First-principles data

We ran revTPSS on the (110) surface of zinc-blende SiGe (space group F-43m) (5.9 Å film, hydrogen-capped) and found that its ionization potential is 4.78 eV.
We ran TPSS on the (11-20) surface of LiBiO3 (space group R-3c) (5.5 Å film) and found that its ionization potential is 7.02 eV.